DFT results

We ran PBEsol on HSE06 geometries on a Mg substitutional on In complexed with a Mo substitutional on In in bixbyite In2O3 (charge +1, spin 1/2, on the In site with 6 O at a mean 2.18 Å and the In site with 6 O at a mean 2.19 Å, about C1 symmetry, nucleus: In with 6 O at 2.12 to 2.29 Å, 3.34 Å from the atom with the most spin) (remark: the isotropic part lacks core polarization) and found that its Fermi contact hyperfine parameter a of ¹¹⁵In is 502 MHz and its ¹¹⁵In anisotropic HF coupling A_aniso (A∥ = A_iso + 2A_aniso) is 5.76 MHz.